Calculated properties

| crystal | space group | case | method | remark | result |
|---|---|---|---|---|---|
| InP | F-43m | ordered alloy with B on 1 of 8 In sites, neutral In7BP8 cell of symmetry F-43m, in tension along [111], other stresses relaxed | DFT-PBEsol | not checked against measurements; the structure may change to another form before the highest stress; earlier instabilities weren't tested; the guest probably rearranges at a first, lower peak | ideal tensile strength (a later, higher peak of the true stress) 10.7 GPa |
| zincblende GaAs | F-43m | B_Ga-v_Ga associate, charge -1, spin 1, about Cs symmetry, nucleus: As with 3 Ga at 2.44 to 2.46 Å, 3.78 Å from the atom with the most spin, mean of 2 alike | r2SCAN on HSE06 geometries | - | net spin within the atom's Voronoi cell 0.327 electrons |
| single Cr atom adsorbed at the B step edge (triangular microfacet) of Hf(0001) | - | - | transition-state theory on r2SCAN+rVV10 with PBEsol's prefactor | this method missed its lab check on barriers; the slab's magnetism may be an artefact | k_edge per path for hopping along the step foot (T = 25 °C) 1.4e+08 s⁻¹; k_edge per path for hopping along the step foot (T = 100 °C) 9.9e+08 s⁻¹; k_edge per path for hopping along the step foot (T = 250 °C) 9.2e+09 s⁻¹; k_edge per path for hopping along the step foot (T = 400 °C) 3.2e+10 s⁻¹ |
| INT2 for Si–O bond cleavage in SiF3-OSiH3 (SiO2 cluster model) by aqueous HF2⁻ | - | 4 further explicit waters, etchant at 1 mol/L, associative path; at this point: adduct | ωB97M-V/SMD//B3LYP-D4 | - | WBI(Si–O_leaving) 0.40; intrinsic atomic orbital (IAO) charge on the Si center 2.00 e; intrinsic atomic orbital (IAO) charge of the departing oxygen -0.86 e |
| H-terminated Si0.5Ge0.5(100)-(2×1) (one H per dimer atom) | - | C atom (in C4H12NSi; bonded to 3 H and C; one of 2 alike) of the adsorbed product of the step Si-H* + SiH2(NEt2)2 → Si-SiH2(NEt2)* + HNEt2, θ = 0.82 nm⁻² | r2SCAN on r2SCAN+rVV10 geometries | one random arrangement of the alloy; the product may have lower forms | C Bader charge (ground state) -0.01 e; Bader charge of C with the core hole (hole charge included) -1.10 e; Bader electrons gained by the adsorbate upon core-hole creation (overestimates the charge transfer) 0.32 |
| hydroxylated β-Ga2O3(010) with 5.8 terminal and 5.8 bridging OH/nm² | - | reaction O-H* + Ta(NMe2)5 → O-Ta(NMe2)4* + HNMe2 (first ligand exchange), periodic surface cell, 1.37 nm² | ωB97M-V//r2SCAN+rVV10 | not checked against measurements; other bonds change too | reaction energy from separated reactants to separated products -0.93 eV; energy of the adsorbed products relative to the separated reactants, before desorption -1.42 eV; E_des of the gaseous product 0.49 eV |
| ordered Mg0.5Zn0.5Se | P-4m2 | B_Se defect, alloy with ordered site occupancies | r2SCAN+rVV10 | the spin is unsure | number of unpaired electrons (q = +3) 0.0; number of unpaired electrons (q = +1) 0.0; number of unpaired electrons (q = -1) 2; number of unpaired electrons (q = -2) 1 |
| bare h-La2O3(0001) slab | - | reaction La(CH3COO)3* + 3 H* (on O) → La vacancy holding 3 H + La(CH3COO)3(g) at a top La atom (originally bonded to 6 O), 1.20 nm^2 surface supercell | r2SCAN+rVV10 | not checked against measurements; a state may be metastable | ΔE_des of the etch product 4.96 eV |
| the reaction Ru(C2H4)Cl3* → RuCl3* + C2H4* on Al/Ru-terminated RuAl(110) | - | - | RPBE//rev-vdW-DF2 | the top lies below the separated reactants or products | activation energy from the adsorbed reactant 0.15 eV |
| wurtzite GaN | P63mc | Mn_Ga-P_N associate, defect charge +2, point group C3v | DFT-r2SCAN | - | P–Mn bond length at the defect 2.139 Å; net integrated spin magnetization 2 μB |
| rearranged form of bare β-Si3N4(0001) | - | one impact of a neutral 15 eV Ar atom, incident along the normal, aimed at a point 0.1 Å from the middle of the widest gap between the top atoms, on a line that passes 0.24 Å from N 1.7 Å below the top and 1.54 Å from Si 1.9 Å below the top, slab at 0 K, at the moment of the greatest force on the projectile | r2SCAN+rVV10 on r2SCAN geometries | not checked against measurements; one trajectory, not a mean | potential energy relative to the slab at rest and the projectile at infinity 6.09 eV |
| Zr-doped GaN (P63mc, 6.25% of Ga sites substituted, 2.7×10²¹ cm⁻³) | - | periodic dopants in charge state q = 0, undoped lattice parameters from r2SCAN, w/o SOC | LAK on r2SCAN geometries | the same calculation in HSE06 missed its lab check; dopant states pin the Fermi level, so the carrier count is an estimate | Fermi level position with respect to the valence band edge (EF − Ev) 4.267 eV; upward shift of the absorption onset energy 1.792 eV; electron Drude effective mass 0.541 mₑ; unscreened plasma frequency 2.08 eV |
| MgO (magnesium oxide) | Fm-3m | Fe_Mg defect, total magnetic moment 4 μB for q = 0 and 3 μB for q = -1 | DFT-r2SCAN | from an extrapolated curve; such barriers missed their lab check, and real ones can be far lower | electron capture barrier Eb (classical, CCD, initial charge state q = 0) 0.06 eV; Marcus activation energy for electron capture by the defect in charge state 0 0.06 eV |
| SiCl2F2 + HF → SiClF3 + HCl TS (protolysis, gas phase) | - | S = 0 pathway | ωB97X-D3(BJ) | - | bond-breaking Si···Cl distance 2.33 Å; MBO(Si–Cl) for the breaking bond 0.70; bond-breaking H···F distance 1.23 Å; MBO(H–F) for the breaking bond 0.34; bond-forming Si···F distance 1.80 Å; Mayer bond order (MBO) of the Si–F bond being formed 0.73 |
| MoN (molybdenum nitride) | Pnma | vacancy-assisted Fe migration, on the Mo site, paired with a V_Mo, axes b < c < a | DFT-r2SCAN | this method missed its lab check; the perfect host can distort, which makes this less sure | Q at fixed vacancy concentration 2.21 eV |
| Fe | Im-3m | (100) cleavage with P replacing Fe atoms at the fracture plane, 1 P per 4 primitive in-plane unit cells (planar density 3.22 × 10¹⁴ cm⁻²), electrically neutral cell, fracture plane between layers initially 1.39 Å apart | RPBE on rescaled PBEsol geometries | not checked against measurements | W_sep(with P) − W_sep(pure) per P atom for rigid cleavage -0.94 eV; maximum traction under rigid separation (estimated at the PBEsol peak-traction opening) 27.6 GPa; peak traction change Δσ_max/σ_max,0 relative to the pure crystal (estimated at the PBEsol peak opening) -8.8 % |
| free-standing (001)-cut membrane of rutile-structured TiO2 (P42/mnm) comprising 10 cationic layers | - | 2×2 slab model with a 84 Å² cross section, 8 HF added to each of its two faces | r2SCAN+rVV10 | not checked against measurements; sensitive to the arrangement of H | mean metal–ligand bond distance ⟨d⟩ in metal layer 7 numbered from the termination with the higher vacuum level 1.952 Å; mean metal–ligand bond distance ⟨d⟩ in metal layer 8 numbered from the termination with the higher vacuum level 1.950 Å; mean metal–ligand bond distance ⟨d⟩ in metal layer 9 numbered from the termination with the higher vacuum level 1.937 Å; mean metal–ligand bond distance ⟨d⟩ in metal layer 10 numbered from the termination with the higher vacuum level 1.898 Å |
| bare W(100) | - | one impact of a neutral 25 eV He atom, incident along the normal, on a line that passes 1.81 Å from W at the top and 1.89 Å from W at the top, slab at 0 K, depths below the host's highest atom, negative above it | r2SCAN molecular dynamics | the total energy wasn't well conserved; one trajectory, not a mean | potential energy change at 12.2 fs 8.61 eV; potential energy change at 14.5 fs 8.37 eV; potential energy change at 24.6 fs 23.55 eV; potential energy change at 38.6 fs 7.70 eV; potential energy change at 75.2 fs 14.64 eV; potential energy change at 122.8 fs 17.82 eV |
| m-HfO2 | - | Pd_Hf defect, charge -3, spin 1/2, about C1 symmetry, nucleus: O with 3 Hf at 2.05 to 2.17 Å and 1 Pd at 2.12 Å, 2.12 Å from the atom with the most spin | DD-PBE0 on HSE06 geometries | - | a_iso(¹⁷O) -34.2 MHz; ¹⁷O anisotropic hfi parameter (A∥ − a)/2 -5.98 MHz; ¹⁷O CQ -0.90 MHz; net spin within the atom's Voronoi cell 0.036 electrons |
| thermal ALD of MoSi2 on Si-terminated hexagonal MoSi2(10-11) from MoOCl4, then SiH3Cl | - | doses: 10 Pa for 2 s then 100 Pa for 10 s, with 5 s purges | a mean-field microkinetic model on r2SCAN+rVV10//rev-vdW-DF2 (worse than guessing on published processes) | this model missed its lab check; some by-products' volatility is assumed; saturation is unsure, as dense layers rebuild the surface; no growth of MoSi2; that may be false, as this functional puts deposition too far uphill; the amount may depend on the film's assumed reach | net areal density of Mo atoms added per cycle at 300 °C 0.00 atoms/nm²; net areal density of Si atoms added per cycle at 300 °C 0.00 atoms/nm²; net areal density of Mo atoms added per cycle at 400 °C -0.041 atoms/nm²; net areal density of Si atoms added per cycle at 400 °C -0.082 atoms/nm² |
| the aqueous oxidation of the Si-H bond of SiH(GeH3)2-H (a cluster model of SiGe) by ClO⁻ | - | 3 further explicit waters, etchant at 1 mol/L, multistep oxidation | LC-ωPBE-D3(BJ)/SMD//B3LYP-D4 | this method missed its lab check; only the oxidant's O transfer was searched, and its Cl transfer may be much faster | Gibbs free energy barrier at 25 °C (largest rise from the reactants or any preceding minimum) 129.0 kJ mol⁻¹; base-10 logarithm of the per-bond Eyring rate in s⁻¹ at 25 °C and an etchant concentration of 1 mol L⁻¹ -9.8 |
| Ta(NH2)I5* dissociation to Ta(NH2)I4* + I* over ε-TaN(10-11) with N termination | - | - | r2SCAN+rVV10//rev-vdW-DF2 | the same calculation in rev-vdW-DF2 missed its lab check; no saddle, as the path falls straight to the products | top of the proposed energy profile, referenced to the adsorbed reactant 0.02 eV |
| a shorted capacitor of polar (Pca21) ZrO2 (001) between Ti-ended TiN(111) electrodes | - | 8 cation planes thick, rock-salt TiN strained to fit the film, abrupt single-domain model, polarization counted from cubic fluorite, with 1/2 H added for each outermost cation at its top interface, polarized toward the top interface | PBEsol on r2SCAN+rVV10 geometries | the same calculation in HSE06 missed its lab check | electron SBH at the interface on the tail side of the polarization vector 0.78 eV; n-type Schottky barrier with polarisation pointing towards the interface 0.52 eV; hole barrier Φh at the interface with negative bound polarization charge 3.08 eV; EF − EV at the interface that the polarisation points towards 3.33 eV |
| the reaction Al(N(CH3)2)2(iPr-amd)* → Al(N(CH3)2)(iPr-amd)* + N(CH3)2* on Al/Cu-terminated η2-CuAl(001) (axes b < c < a) | - | iPr-amd: N,N'-diisopropylacetamidinate | rev-vdW-DF2 | this method puts whole depositions too far uphill | reaction energy at infinite separation of the adsorbed species -0.09 eV |
| TiN(111) with a complete O layer at the next N layer's sites and H on 1/3 of the O | - | reaction O-H* + SiMe3(NMe2) → O-SiMe3* + HNMe2 (first ligand exchange), periodic surface cell, 0.93 nm² | RPBE//r2SCAN+rVV10 | r2SCAN+rVV10 missed its lab check on barriers; a higher saddle may lie on the way; the saddle covers only a later part of the step; the saddle covers only part of the step | Eb,rev referenced to the adsorbed products 1.78 eV |
| ordered AlSb0.5As0.5 | P-4m2 | I_Sb defect, alloy with ordered site occupancies | DD-RSH-CAM | a further charge may be stable | highest thermodynamically stable charge state 2 e; minimum stable charge q_min 0.00 e |
| freestanding (001)-oriented ZrO2 thin film 6 cation layers thick, cut from the ferroelectric orthorhombic Pca2_1 phase | - | polar direction [001], 1×2 periodicity, 2 each of OH⁻/H⁺ adsorbed on the positive/negative surface, 2 Zr-site La and 1 V_O, all per 53 Å² cell, dopants in the film's center | r2SCAN+rVV10 | not checked against measurements; the doped film is only metastable; includes a rearrangement of a face; sensitive to the arrangement of H; its sign can depend on which middle layer the dopants took | doping-induced change in the vacuum level difference (positive polar surface minus negative polar surface) -1.46 eV |
| amorphous In-Ga-Zn oxide (In:Ga:Zn = 3:2:1) | - | O atom (bonded to 1 In and 2 Ga at 1.84 to 2.23 Å), defect-free, quenched sample 4 | LAK on r2SCAN geometries | such values missed their lab check; a learned potential made the glass | oxygen-17 quadrupolar coupling C_Q 3.86 MHz |
| added fluorine atom in amorphous Ta36Si14N50 | - | averaged over supercells, no ZPE correction | RPBE on rescaled r2SCAN geometries | not checked against measurements; a cell of the glass isn't fully settled; the settled glass's own saddles weren't calculated, which makes the barrier unsure; for H in metallic glasses such barriers are mostly above the measured ones; a learned potential made the glass | permeation activation energy (per atom, referenced to gas-phase F2) -0.85 eV |
| amorphous In-Ga-Zn-O (In:Ga:Zn = 4:1:1) | - | Zn atom (bonded to 4 O; 3.67 Å from the defect) at an O vacancy holding one H (charge -1; as H on metal; the missing O was bonded to 3 In; nearest metals In at 2.0 Å, In at 2.1 Å, In at 2.3 Å, In at 3.1 Å and In at 3.3 Å) | HSE06 on r2SCAN geometries | such values missed their lab check; a learned potential made the glass; metals trap two of the electrons, and in HSE06 such forms are almost never as stable as charge +1; includes a lasting rearrangement of the glass | C_Q(⁶⁷Zn) 27.3 MHz |
| a-SiO_x with x = 1.75 (simulation cell: Si40O70) | - | reaction Si-Si + HBr → Si-Br + H-Si of one molecule with one Si-Si bond, minimum from a search over such bonds | rev-vdW-DF2 on r2SCAN+rVV10 geometries | barely checked against measurements; the glass is a bond-switching model; probably about 0.2 eV too low, to judge by coupled cluster on molecules | saddle-point energy (isolated molecule + pristine glass taken as zero) 0.84 eV |
| non-crystalline Ga-Zn oxide of metal composition Ga:Zn = 2:1 | - | O atom (bonded to 1 Ga and 2 Zn; 2.84 Å from the defect) at interstitial H (charge -1; as H on metal; nearest metals Zn at 1.6 Å, Zn at 1.7 Å, Zn at 2.8 Å, Ga at 3.0 Å and Zn at 3.1 Å) | DFT-r2SCAN | such values missed their lab check; a learned potential made the glass; usually not the lowest form at this charge | oxygen-17 quadrupolar coupling C_Q 4.29 MHz; ηQ 0.66 |